At the HSE06 hybrid DFT level, Cd3 Cu2 O6 Zn1 in C2 shows an E_form of -0.85 eV/atom.

At the rev-vdW-DF2 level, Al1 Bi2 O6 Sc1 in Cm (remark: doubtful: it includes the strain energy of another functional's geometry) shows an E_form of -2.39 eV/atom.

According to r2SCAN meta-GGA, Ga1 In1 N4 Sc2 in P2/m has an E_form of -1.06 eV/atom.

At the GGA-PBEsol level, I1 K1 Mg1 Te1 in P3m1 shows an E_form of -1.15 eV/atom.

At the optB86b-vdW level, Ge2 Pb1 Si5 in R3m (remark: doubtful: it includes the strain energy of another functional's geometry) shows an E_form of 0.19 eV/atom.

According to SOGGA11, Pt3 Sc2 Zr1 in Immm has an E_form of -1.24 eV/atom.

At the PET-MAD-S 1.6 (machine-learned potential) level, Ag1 S8 Sc5 in F-43m shows an E_form of -1.99 eV/atom.

At the MS1 level, Cu1 Mo1 Zn1 in P4mm shows an E_form of 0.11 eV/atom.

At the rev-vdW-DF2 level, Cu1 Sr2 in Fm-3m shows an E_form of 0.04 eV/atom.

According to r2SCAN meta-GGA, Al1 As1 Ga4 N4 in R3m has an E_form of -0.50 eV/atom.

At the vdW-DF2 level, Pd1 Se1 Sr2 in R-3m shows an E_form of -1.60 eV/atom.

At the PET-OMat-S (machine-learned potential) level, Al1 Cl6 Cs2 Li1 in P-3m1 shows an E_form of -2.01 eV/atom.

At the RPA@r2SCAN level, Al1 Ga1 In1 Sc1 in Pmmm shows an E_form of -0.39 eV/atom.

According to WC, O6 Sc3 Y1 in R-3 (remark: doubtful: it includes the strain energy of another functional's geometry) has an E_form of -3.66 eV/atom.

According to DFT-LDA, Ba1 H4 N4 Sr3 in Imm2 has an E_form of -0.92 eV/atom.

At the MS-B86bl level, Ca1 Ni1 Sn3 in I4mm shows an E_form of -0.42 eV/atom.